layered hexagonal (held flat) AlN with Fe on 4.17% of the cation sites, stress-free, one quasi-random Al46Fe2N48 cell by r2SCAN+rVV10 → mean Bader charge of Al 2.53 e, mean Bader charge of Fe 1.57 e, mean Bader charge of N -2.49 e
(Mg, Si) co-doped layered hexagonal AlN with 8.33% Mg and 8.33% Si on the cation sites, layers held flat, film constrained in plane to the (0001) net of the wurtzite phase, equibiaxial strain +2%, alloy modeled by one Al<sub>40</sub>Mg<sub>4</sub>Si<sub>4</sub>N<sub>48</sub> SQS by r2SCAN+rVV10 → mean Bader charge of Al 2.53 e, mean Bader charge of Mg 1.70 e, mean Bader charge of Si 3.18 e, mean Bader charge of N -2.51 e